DFT results

Compound; Symmetry; Functional; Volume [Å³ per atom]
VMnB4; Pmmm; DFT-PBE; 8